First-principles data

Q: What does hybrid DFT (HSE06) give for In2AlP3 (C222_1)?
A: The calculated largest gap near E_F is 2.218 eV and the calculated electronic gap between occupied and empty levels is 2.218 eV.

Task: estimate the hybrid DFT (HSE06) result for a neutral As vacancy (next to 4 Ga) in In3Ga2As2Sb3 (Imm2) (30-atom cell, from the pure elements) (remark: doubtful: it includes the strain energy of another functional's geometry).
Answer: formation energy 2.85 eV

Task: estimate the DFT (r2SCAN) result for Pb substituting for Ge (Pb_Ge) in MgAg2GeS4 (I-4) (1 of 5 replaced).
Answer: length of lattice vector a 5.771 Å, c-axis length 10.95 Å, doped-site bond distance d_avg, averaged over the 4 nearest neighbours 2.520 Å and atomic volume change ΔΩ/Ω_0 1.883 %

Q: What does DFT (r2SCAN) give for Sn2SiSe2S2 (Cm) (remark: doubtful)?
A: The reciprocal of the direction-averaged inverse hole effective mass is 0.320 m₀.